With DFT (PBEsol), we obtain for tetragonal ordered Cs0.5Rb0.5LiTe in P4mm a volume per atom of 33 Å³ per atom.
Calculations on tetragonal CuK4RbO2S in P4/mmm with DFT (PBEsol) (remark: without LO-TO splitting) yield a top zone-centre optical mode of 637 cm^-1.
Calculations on cubic ZrAu3NaTe4 in P-43m with HSE06 hybrid DFT yield a calculated direct band gap of 1.671 eV.
With r2SCAN meta-GGA, we obtain for AlGa2As2Sb in P3m1 a ρ_calc of 4.862 g/cm^3, a mean nearest-neighbor separation of 2.487 Å, a lattice parameter a of 4.131 Å, a lattice parameter c of 10.12 Å and a ⟨d⟩ from the Al site to its 4 NNs of 2.557 Å.